{"compound": "B20 CoSi", "system": "Be_Co center", "method": "GGA-PBEsol", "remark": "not checked against measurements", "change in formation energy at a hydrostatic volume change of -1.5% [meV]": 17, "change in formation energy at a hydrostatic volume change of +1.5% [meV]": -20, "change in formation energy at -2% biaxial strain in the (001) plane [meV]": 15, "change in formation energy at +2% biaxial strain in the (001) plane [meV]": -40, "change in formation energy at -1% strain under uniaxial stress along [100] [meV]": 4, "change in formation energy at +1% strain under uniaxial stress along [100] [meV]": -6}
{"compound": "gas-phase dissociative electron attachment e⁻ + AuMe(NH3) → AuMe⁻ + NH3", "method": "ωB97M-V//ωB97X-D3(BJ)", "remark": "not checked against measurements", "thermochemical threshold energy at 0 K [eV]": 0.70}
{"compound": "CO on the Ti-ended clean TiN(111) slab", "system": "coverage 1.08 per nm², intact", "method": "vdW-DF2", "shortest bond from adsorbate C to surface Ti [Å]": 2.00}
{"compound": "SnRhLa", "space_group": "P6̄2m", "system": "r2SCAN structure", "method": "r2SCAN + Boltzmann transport with a constant mean free path", "remark": "this method missed its lab check", "apparent carrier density from the size of the mean Hall coefficient at 295 K [×10²² cm⁻³]": 3.64, "Hall mobility at 295 K per nm of mean free path [cm²/(V s)]": 0.841}
{"compound": "bimolecular gas-phase abstraction step H + ZnCl₂ → ZnCl + HCl", "method": "ωB97X-D3(BJ)", "activation entropy at 298 K and 1 bar (from separated reactants, doublet path) [J/(mol K)]": -72.2, "zero-point contribution to the activation enthalpy (from separated reactants, doublet path) [kJ/mol]": 7.6}
{"compound": "the reaction cyclo[CH(SiI3)CHCHCHCH]* → cyclo[CH(SiI2)CHCHCHCH]* + I* on Si-terminated MnP-type RhSi(011) (axes b < a < c)", "method": "rev-vdW-DF2", "remark": "the barrier may be too low, as DFT didn't follow the whole path", "I-Si distance in the transition state (breaking bond) [Å]": 3.46, "magnitude of the transition state's imaginary frequency (rigid slab) [cm-1]": 11, "net Bader charge on the adsorbate in the transition state [e]": -1.53, "zero-point correction to the forward barrier [eV]": -0.04}
{"compound": "amorphous HfO₂ surface at a coverage of 6.7 OH per nm²", "system": "Al atom (bonded to O and 2 C, and to O of the surface) of intact adsorbed AlMe2(OiPr), coverage 0.84 per nm²", "method": "HSE06 ΔSCF on r2SCAN+rVV10 geometries", "remark": "its lab check passed, but had no case like this; one small patch, and a learned potential made the glass; its calibration, in a metal, may not carry over", "core-level Al 2p3/2 binding energy (from the vacuum level of the adsorbate-free surface, calibrated to one measured line) [eV]": 77.38}
{"compound": "a single Co adatom at a B step (with a triangular microfacet) of Cu(111)", "method": "transition-state theory on r2SCAN+rVV10", "remark": "this method missed its lab check on barriers; only a scale, as the barrier is under 3 kT", "rate per path of hopping on the terrace (25 °C) [s⁻¹]": 5.6e+11, "rate per path of hopping on the terrace (100 °C) [s⁻¹]": 7.3e+11, "rate per path of hopping on the terrace (250 °C) [s⁻¹]": 9.8e+11, "rate per path of hopping on the terrace (400 °C) [s⁻¹]": 1.2e+12}
{"compound": "wurtzite AlN with Zn on 2.08% of the cation sites and O on 2.08% of the anion sites", "system": "stress-free, one quasi-random Al47ZnN47O cell, single domain", "method": "HSE", "remark": "not checked against measurements", "elastic constant C11 [GPa]": 400, "elastic constant C12 [GPa]": 139, "elastic constant C13 [GPa]": 109, "elastic constant C33 [GPa]": 377, "elastic constant C44 [GPa]": 120}
{"compound": "a-Ta₂O₅ with a surface OH coverage of 4.7 per nm²", "system": "reaction Hf(OtBu)4 → Hf(OtBu)3* + OtBu* (Hf(OtBu)4 = tetrakis(tert-butoxo)hafnium), 1.27 nm² cell, gas at 10 Pa", "method": "transition-state theory on optB88-vdW//r2SCAN+rVV10", "remark": "r2SCAN+rVV10 missed its lab check on sticking probabilities; crowded by its periodic images; one patch of a glass that a learned potential made; the slab has a lower form; with estimated vibrations", "log10 of the rate constant of the reaction from the adsorbed state in s⁻¹ (250 °C)": 3.9}
{"compound": "the reaction AlH(CH3)Cl* → Al(CH3)Cl* + H* on Al-terminated Al3Ta(110)", "method": "optB88-vdW//rev-vdW-DF2", "remark": "the same calculation in rev-vdW-DF2 missed its lab check; the top lies below the separated reactants or products", "activation barrier from the adsorbed reactant [eV]": 0.48, "energy of the transition state relative to the gas-phase reactant [eV]": -1.49}
{"compound": "CpNiNO/Al(C₂H₅)₃ thermal ALD process for NiAl on Al/Ni-terminated NiAl(110)", "system": "doses: 10 Pa for 2 s then 100 Pa for 10 s, with 5 s purges", "method": "a mean-field microkinetic model on rev-vdW-DF2 (worse than guessing on published processes)", "remark": "this model missed its lab check; the model has no sink for the precursor's carbon, so any that stays limits growth; no growth of NiAl, with solid AlN favoured; that may be false, as this functional puts deposition too far uphill; not yet steady", "net Al growth per cycle (200 °C) [atoms/nm²]": 0.00, "net Ni growth per cycle (200 °C) [atoms/nm²]": 0.00, "net Al growth per cycle (300 °C) [atoms/nm²]": 0.022, "net Ni growth per cycle (300 °C) [atoms/nm²]": 0.00}
{"compound": "4H-SiC", "system": "Nᵢ–Nᵢ pair, 4H polytype, charge 0, on the C site with 4 Si at 1.89 Å", "method": "r²SCAN", "remark": "such values missed their lab check", "initial-state C 1s binding-energy shift from the perfect crystal (one atom 3.5 Å from the defect's centre) [eV]": -0.15, "initial-state C 1s binding-energy shift from the perfect crystal (one atom 4.9 Å from the defect's centre) [eV]": -0.34}
{"compound": "gaseous TeF3⁻", "system": "singlet, anion of: tellurium trifluoride", "method": "ωB97X-D3(BJ)", "Hirshfeld charge on the Te atom [e]": 0.09, "least positive Hirshfeld charge on one F atom [e]": -0.40, "most positive Hirshfeld charge on one F atom [e]": -0.28}
{"compound": "gaseous Ta(SiCl3)Cl4", "system": "name: tetrachloro(trichlorosilyl)tantalum", "method": "ωB97M-V//ωB97X-D3(BJ)", "Cl 3p share of the orbital emptied by vertical ionization [%]": 51, "Ta 5d share of the orbital emptied by vertical ionization [%]": 19, "Si 3p share of the orbital emptied by vertical ionization [%]": 15, "Si 3s share of the orbital emptied by vertical ionization [%]": 9, "share of the orbital emptied by vertical ionization that lies outside the free atoms' occupied shells [%]": 5, "root-mean-square radius of the orbital emptied by vertical ionization [Å]": 2.2}
{"compound": "O on an outer site of N in free-standing monolayer WSi2N4", "method": "dielectric-dependent range-separated hybrid r2SCAN", "most stable charge with Fermi level in mid gap [e]": 1, "highest stable charge [e]": 1, "lowest stable charge [e]": -1}
{"compound": "the aqueous cleavage of the Si-Cl bond of Si(SiH3)3-Cl (a cluster model of silicon after a halogen's etch) by water (helped by F⁻)", "system": "3 further explicit waters, etchant at 1 mol/L, direct path with no adduct", "method": "ωB97M-V/SMD//B3LYP-D4", "remark": "this method missed its lab check", "Gibbs energy of the reactant complex relative to the separated reactants (25 °C) [kJ/mol]": 24.2, "Gibbs energy of the product complex relative to the separated reactants (25 °C) [kJ/mol]": -14.5}
{"compound": "GaAs", "space_group": "F4̄3m", "system": "ordered alloy with sulfur at a site fraction x = 1/8 on the arsenic sublattice, neutral Ga8As7S cell of symmetry F-43m, in tension along [111], other stresses relaxed", "method": "GGA-PBEsol", "true tensile stress (at 1% tensile strain) [GPa]": 0.91, "true tensile stress (at 2.5% tensile strain) [GPa]": 2.29, "true tensile stress (at 5% tensile strain) [GPa]": 4.63, "true tensile stress (at 7.5% tensile strain) [GPa]": 6.78, "true tensile stress (at 10% tensile strain) [GPa]": 8.50, "true tensile stress (at 12.5% tensile strain) [GPa]": 9.50}
{"compound": "amorphous Al2O3 between Pt(111) electrodes", "system": "model's 45 Pt atoms bonded to twelve Pt in the electrode in a stack", "method": "PBEsol on r2SCAN geometries", "remark": "atoms' shifts narrowly missed their lab check; one small model of the interface", "mean initial-state Pt 4f binding-energy shift (relative to the mean line inside the electrode) [eV]": -0.04, "lowest initial-state Pt 4f binding-energy shift (relative to the mean line inside the electrode) [eV]": -0.16, "highest initial-state Pt 4f binding-energy shift (relative to the mean line inside the electrode) [eV]": 0.08}
{"compound": "rutile GeO₂", "system": "Ni_Ge center, in its lowest form at each charge", "method": "DD-r2SCAN", "remark": "the supercell may bias an open shell's anisotropy; not checked against measurements", "slope of the formation energy with tensile biaxial strain in the (001) plane (charge -2, Fermi level at the valence band top) [meV/%]": -142, "slope of the formation energy with tensile strain under uniaxial stress along [100] (charge -2, Fermi level at the valence band top) [meV/%]": -37}
{"compound": "amorphous InGaZnO₄ surface at a coverage of 6.9 OH per nm²", "system": "F atom (bonded to In of the surface; F-surface In 2.09 Å) of reacted ClF3 (split into ClF2O (with O from the slab, on In) and F (on In)), coverage 0.86 per nm²", "method": "HSE06 ΔSCF on r2SCAN+rVV10 geometries", "remark": "its lab check passed, but had no case like this; one small patch, and a learned potential made the glass; the surface is metastable, as it has a lower form; other products may be lower", "core-level F 1s binding energy (from the vacuum level of the adsorbate-free surface, calibrated to one measured line) [eV]": 687.72}
{"compound": "surface-bound Al(N(CH₃)₂)Br₂ on the (110) facet of gamma-phase TiAl terminated by aluminum atoms", "method": "rev-vdW-DF2", "zero-point energy change on adsorption [eV]": 0.02, "net Bader charge on the adsorbate [e]": -1.14, "work function change on adsorption (one adsorbate per 1.37 nm²) [eV]": 0.19, "highest harmonic wavenumber of the adsorbate [cm-1]": 3006}
{"compound": "amorphous In-Ga-Zn oxide (In:Ga:Zn = 1:1:4)", "system": "O atom (bonded to 1 In and 3 Zn at 1.91 to 2.18 Å), defect-free, quenched sample 3", "method": "r²SCAN", "remark": "such values missed their lab check; a learned potential made the glass", "quadrupole coupling C_Q of ¹⁷O [MHz]": 2.04, "field-gradient asymmetry η": 0.51}
{"compound": "otherwise H-covered Si(001)-2×1, calculated in a cell of four dimers", "system": "reaction Cl* + H* → HCl(g) (recombinative desorption) at the two atoms of one dimer (Si-Cl and Si-H), 1.18 nm² cell", "method": "RPBE//r2SCAN+rVV10", "remark": "r2SCAN+rVV10 missed its lab check on barriers; no saddle was found", "activation barrier [eV]": 2.50}
{"compound": "the reaction CH3C(CH2)OH* → CH3C(CH)OH* + H* on Ni(111)", "method": "rev-vdW-DF2", "remark": "this method missed its lab check", "activation barrier from the adsorbed reactant [eV]": 0.51, "energy of the transition state relative to the gas-phase reactant [eV]": -0.61}
{"compound": "aqueous cleavage of the B-O bond of B(OH)2-OSi(OH)3 (a cluster model of borosilicate glass) by water (helped by F⁻)", "system": "3 further explicit waters, etchant at 1 mol/L, associative path", "method": "ωB97M-V/SMD//B3LYP-D4", "remark": "this method missed its lab check; the change with temperature is unreliable", "Gibbs energy barrier at 80 °C (largest rise from the reactants or any minimum reached first) [kJ/mol]": 54.3, "log10 of the Eyring rate per bond in s⁻¹ (80 °C, 1 mol/L of etchant)": 4.8}
{"compound": "β-Ga₂O₃:W (C2/m) with [W] = 1.6×10²¹ cm⁻³ (4.17% of the Ga sites)", "system": "periodic array of neutral dopants, site beside 6 O, at the undoped r2SCAN lattice, site symmetry m, no spin-orbit coupling", "method": "HSE06 on r2SCAN geometries", "remark": "not checked against measurements; other states lie between the host-like edges", "calculated gap between the doped cell's filled and empty bands (at the sampled k-points) [eV]": 0.401}
{"compound": "dried amorphous SiO₂ with strained, exposed Si sites, 1.4 free OH/nm² and adsorbed TaCl₅", "system": "coverage 0.69 per nm², intact", "method": "ωB97M-V//r2SCAN+rVV10", "remark": "the same calculation in r2SCAN+rVV10 missed its lab check; one small patch, and a learned potential made the glass; the surface is metastable, as it has a lower form; at best metastable, as a reacted form is lower in r2SCAN+rVV10; a bond of the surface opens", "adsorption energy (negative if bound) [eV]": -1.41}
{"compound": "amorphous In-Zn-O with In:Zn = 1:3", "system": "O atom (bonded to 1 In and 3 Zn; 2.56 Å from the defect) at an O vacancy holding one H (charge +1; as H on metal; the missing O was bonded to 1 In and 3 Zn; nearest metals In at 1.9 Å, Zn at 2.0 Å, Zn at 2.0 Å, Zn at 2.3 Å and Zn at 3.4 Å)", "method": "HSE06 on r2SCAN geometries", "remark": "such values missed their lab check; a learned potential made the glass; includes a lasting rearrangement of the glass", "quadrupole coupling C_Q of ¹⁷O [MHz]": -2.08}
{"compound": "H at an interstitial site in amorphous In-Ga oxide (In:Ga = 1:2 at. ratio)", "system": "180-atom sample no. 8", "method": "HSE06 (relaxed in HSE06)", "remark": "a learned potential made the glass; the activation energy is too high, to judge by measurements", "long-range migration barrier from the deepest site (charge +1) [eV]": 1.77}
{"compound": "isolated neutral W–Bi diatomic system", "system": "lowest electronic state found, classical scattering by the repulsive part of the potential, by centre-of-mass energy", "method": "scalar-relativistic CCSD(T)", "remark": "not checked against measurements; less sure, as one determinant describes the pair poorly", "momentum-transfer cross section (at 100 eV) [Å²]": 6.12, "momentum-transfer cross section (at 300 eV) [Å²]": 3.99}
{"compound": "NEt3 adsorbed on bare Co(0001)", "system": "coverage 1.19 per nm², intact", "method": "r2SCAN+rVV10", "deformation energy of the surface [eV]": 0.24, "deformation energy of the adsorbate [eV]": 0.23, "interaction energy of the deformed adsorbate and surface [eV]": -1.61, "nonlocal dispersion term of the adsorption energy [eV]": -0.66}